Computed values

[DLPNO-CCSD(T)/CBS//B3LYP-D4 plus ωB97M-V/SMD solvation] H3O⁺-mediated hydrolysis of the Si–O bond of Si(OH)3-OH in water, 3 added explicit waters, c(etchant) = 1 mol/L, along the associative path (remark: this method missed its lab check; the change with temperature is unreliable; probably too high, as the hydronium must stay beside the bond): log10 of the Eyring rate per bond in s⁻¹ (80 °C, 1 mol/L of etchant) = 0.6, log10 of the Eyring rate per bond in s⁻¹ (160 °C, 1 mol/L of etchant) = 1.1
[RPBE] silicon vacancy defect on the (10-11) surface (Si termination) of C40-structured VSi2, most stable rearrangement of the surface atoms found with 1×1 periodicity (remark: not checked against measurements; uses lower magnetic states in which it wasn't relaxed; this form of the face wouldn't be stable in equilibrium): effective formation energy (against the bulk, stoichiometric crystal at 300 °C) = 0.39 eV
[B2GP-PLYP-D3(BJ)//ωB97X-D3(BJ)] the gas-phase dissociative electron attachment e⁻ + cod → C8H11 (SMILES [CH]1/C=C\CC/C=C\C1) + H⁻, parent molecule: 1,5-cyclooctadiene (remark: not checked against measurements): thermochemical threshold energy at 0 K = 3.06 eV
[DLPNO-CCSD(T)/CBS//B3LYP-D4 plus ωB97M-V/SMD solvation] the aqueous cleavage of the Si-O bond of Si(OH)2(O⁻)-OSiH3 (a cluster model of SiO2 in an alkali) by HF, 3 further explicit waters, etchant at 1 mol/L, associative path (remark: this method missed its lab check): Gibbs energy of the reactant complex relative to the separated reactants (25 °C) = -42.9 kJ/mol, Gibbs energy of the first transition state relative to the separated reactants (Si-F forms, 25 °C) = -23.2 kJ/mol, Gibbs energy of the intermediate relative to the separated reactants (adduct, 25 °C) = -36.8 kJ/mol, Gibbs energy of the second transition state relative to the separated reactants (Si-O breaks, 25 °C) = -0.4 kJ/mol, Gibbs energy of the product complex relative to the separated reactants (25 °C) = -34.6 kJ/mol
[LAK with a full core hole on r2SCAN geometries] a-In–Ga–Zn–O with cation ratio In:Ga:Zn = 1:3:6, O atom (of a hydroxyl; neighbours Zn at 2.08 Å (which has 5 O), Zn at 2.15 Å (5 O), In at 2.32 Å (6 O); H at 0.966 Å; 0.97 Å from the defect) at interstitial H (charge +1; as a hydroxyl; nearest metals Zn at 2.5 Å, Zn at 2.5 Å, Zn at 2.5 Å, In at 2.6 Å and Zn at 3.1 Å) (remark: such values missed their lab check; a learned potential made the glass): shift of the onset of the O K-edge absorption (relative to the same atom without the defect) = 1.74 eV, shift of the centroid of the O K-edge absorption (relative to the same atom without the defect) = 0.86 eV
[harmonic transition-state theory on optB88-vdW//rev-vdW-DF2] elementary step cyclo-CH(SiH3)CHCHCHCH* → (Cp)* + SiH3* on the Si termination of MnP-type RhSi(011) (lattice parameters b < a < c) (remark: the same calculation in rev-vdW-DF2 missed its lab check on barriers; it probably has a faster way to split; only an estimate, as no saddle converged): log10 of the backward rate constant in s⁻¹ (300 °C, per site at unit coverages) = 4.9, log10 of the reaction probability per collision from the gas (300 °C) = 0.0
[RPBE//rev-vdW-DF2] CH3NH* → CH3N* + H* on the Si-terminated NiSi2(111) surface: activation barrier from the adsorbed reactant = 1.81 eV
[LC-ωPBE-D3(BJ)/SMD//B3LYP-D4 with no outer waters] aqueous conversion of [MoO2(H2PO4)2(OH)(H2O)]⁻ (distorted octahedral, singlet, ligand bound by 2 phosphoryl O, protonated at phosphoryl O ×4) to [MoO2(HPO4)(H3PO4)(OH)]⁻ (octahedral, singlet, ligand bound by 3 phosphoryl O, protonated at phosphoryl O ×4), balanced by liquid water; ligand, in any protonation state: phosphate (remark: not checked against measurements): standard Gibbs energy change at 25 °C = 2.9 kJ/mol